Formula, Symmetry, System, Theory, Remark, Result
HfZrO4, Pc, "Ti on Hf's site next to Y on Hf's site, polar orthorhombic phase, Hf and Zr in alternate (001) planes, charge 0, spin 1/2, about C1 symmetry", PBEsol on HSE06 geometries, "a lower, rearranged state exists", summed spin population Σρ(Hf) -0.01 electrons; summed spin population Σρ(O) 1.04 electrons; summed spin population Σρ(Ti) -0.02 electrons; summed spin population Σρ(Y) 0.00 electrons; summed spin population Σρ(Zr) -0.01 electrons
ferroelectric orthorhombic hafnia, -, "O_i-Ti_Hf associate, spin-1/2 center with charge -1 and roughly C1 symmetry", DD-PBE0 on HSE06 geometries, this charge is never the stable one; the electron may be partly the host's own, summed spin population Σρ(Hf) -0.01 electrons; summed spin population Σρ(O) 1.02 electrons; summed spin population Σρ(Ti) -0.01 electrons
HfSiO4, I41/amd, "N on O's site next to Si on Hf's site, charge -2, spin 1/2, about C1 symmetry", r2SCAN on HSE06 geometries, -, summed spin population Σρ(Hf) 0.01 electrons; summed spin population Σρ(N) 0.06 electrons; summed spin population Σρ(O) 0.28 electrons; summed spin population Σρ(Si) 0.65 electrons